* Mo2Ru3Ni3 (P-6m2), Ag substituting for Ru, 1 in 9: r2SCAN+rVV10+SOC density of states within about 0.4 eV of the Fermi level 0.795 states/eV per atom
* Au4Sn2Bi3 (C2/m, No. 12), (100) face, film 11.8 angstroms in thickness: DFT-PBEsol (remark: doubtful) density of states within about 0.2 eV of the Fermi level 0.407 states/eV per atom
* V5S4 (I4/m, No. 87), (101) face, film 11.8 angstroms in thickness: DFT-PBEsol density of states within about 0.2 eV of the Fermi level 0.712 states/eV per atom
* WPd3, (100) film, ~9 Å thick ({0001} of the parent hexagonal lattice), outermost Pd replaced by Au: DFT-PBEsol mean distance to the nearest neighbour 2.653 Å, height between the outermost atoms 7.156 Å, distance from a replaced site to the nearest atom of the rest of the film 2.706 Å
* Hf2TaS4Se2 (P3m1, No. 156), neutral Ta on the Hf site (Ta_Hf) (next to 6 S), 36-atom host supercell: r2SCAN+rVV10 density of states within about 0.4 eV of the Fermi level 0.331 states/eV per atom
* AgSnMnTe3, (001) film, film thickness ~9 Å, plane indexed on the ordered lattice: hybrid DFT (HSE06) calculated band gap 0.00 eV
* MgZr3Sc3Sn (Pm, No. 6): AM05 (remark: doubtful: it includes the strain energy of another functional's geometry) energy of formation -0.18 eV/atom
* WAs2 (C2/m), neutral K interstitial, 36-atom cell: r2SCAN+rVV10 density of states within about 0.4 eV of the Fermi level 0.389 states/eV per atom
* RbCaF3 (P4/mbm, No. 127), (100) face, film 12.5 angstroms in thickness: DFT (LDA) calculated band gap 6.01 eV; vs expt.: bulk RbCaF3 (Pm-3m): band gap = 10.9 eV
* WCr2BiO8 (Cmmm, No. 65), neutral W on the Cr site (W_Cr), 24-atom host supercell: DFT-PBEsol density of states within about 0.4 eV of the Fermi level 0.250 states/eV per atom, spin polarisation near the Fermi level -16.47 %, net spin moment of the cell 8.141 μB, largest spin moment on one atom 2.346 μB
* ScSbTe (Pnma): DFT-PBEsol (remark: without LO-TO splitting) top optical phonon 239 cm-1
* BaZn, (110) film, thickness ≈ 11 Å, Zr substituted for the outermost Ba: DFT-PBEsol work function 3.81 eV
* HfGeSi2O8 (Cmm2, No. 35), (100) face, film 9.2 angstroms in thickness: DFT-PBEsol surface energy 1.10 J/m2
* AlY (Pm-3m, No. 221): DFT (r2SCAN) calculated band gap 0.00 eV
* W2B (I4/mcm, No. 140), Ga substitutional on W (Ga_W), 1 out of 16: DFT (r2SCAN) density of states within about 0.4 eV of the Fermi level 0.456 states/eV per atom
* TiMnRuAl (F-43m, No. 216), (110) face, film 6.3 angstroms in thickness: DFT-PBEsol net moment 0.59 μB/atom
* TaSn2S3Se3 (P3m1): DFT (LDA) density of states within about 0.4 eV of the Fermi level 0.244 states/eV per atom
* Cr2In4SeS7 (Cm, No. 8): hybrid DFT (HSE06) (remark: doubtful: it includes the strain energy of another functional's geometry) energy of formation -0.71 eV/atom
* Mn3FeB3C (Pm, No. 6): r2SCAN+rVV10 density of states within about 0.4 eV of the Fermi level 0.371 states/eV per atom, spin polarisation near the Fermi level 5.18 %, largest spin moment on one atom 2.723 μB
* Ta4AlC3 MAX phase, Pd substitutional on Ta (Pd_Ta) (6-fold site), doped with 12.5% palladium: TM density of states within about 0.4 eV of the Fermi level 0.287 states/eV per atom
* Cu2Al2SSe3 (C2, No. 5), Sb substitutional on Se (Sb_Se) (site 2 of 2), 1 out of 18: r2SCAN+D3(BJ) net spin moment of the cell 1 μB, largest spin moment on one atom 0.176 μB
* MnCoGa (I4mm, No. 107), (100) face, film 4.4 angstroms in thickness: DFT-PBEsol density of states within about 0.2 eV of the Fermi level 0.703 states/eV per atom, spin polarisation near the Fermi level -11.99 %, largest spin moment on one atom 3.679 μB
* β-UCdO4, (010) face, film 14.1 angstroms in thickness: hybrid DFT (HSE06) ionization energy 7.78 eV
* Y2NiF8 (C2/m, No. 12), (110) face, film 5.5 angstroms in thickness: DFT-PBEsol electron affinity 3.39 eV
* Fe2Co3Pt5 (P4/mmm, No. 123), (110) face, film 5.7 angstroms in thickness: DFT-PBEsol density of states within about 0.2 eV of the Fermi level 1.358 states/eV per atom, spin polarisation near the Fermi level -58.61 %, largest spin moment on one atom 3.210 μB
* thortveitite-type In2Si2O7, Ti substitutional on Si (Ti_Si), 1 out of 6: DFT (r2SCAN) lattice constant a 6.615 Å, lattice constant b 8.702 Å, lattice constant c 4.800 Å, mean distance from the doped site to its 4 nearest neighbours 1.804 Å, change in volume per atom 2.271 %
* Ti4Al3 (Cmmm, No. 65), Zn substitutional on Al (Zn_Al), 1 out of 12: hybrid DFT (HSE06) substitution energy 0.45 eV
* Mo3VS3Se5 (P3m1, No. 156), Te substitutional on Se (Te_Se) (site 4 of 5), 1 out of 15: r2SCAN+D3(BJ) lattice constant a 3.266 Å, lattice constant c 25.44 Å, mean distance from the doped site to its 3 nearest neighbours 2.691 Å, change in volume per atom 1.201 %
* BaSn2Te3 (P-3m1, No. 164), (11-20) face, film 9.2 angstroms in thickness: DFT (r2SCAN) ionization energy 4.10 eV
* Y10Sn3As3 (P-62m, No. 189), neutral Sn vacancy defect (Vac_Sn), 32-atom simulation cell, with respect to the elemental phases: hybrid DFT (HSE06) (remark: doubtful: it includes the strain energy of another functional's geometry) defect formation energy 3.62 eV
* Pt4ZnAl3 (I4/mmm, No. 139): PET-MAD-S 1.6 (machine-learned potential) bulk modulus 171 GPa
* MoTe2 (P-6m2, No. 187): hybrid DFT (HSE06) calculated band gap 1.26 eV; vs expt.: MoTe2 (P63/mmc): band gap = 1.04 eV (unstrained, layered flake in photodetector)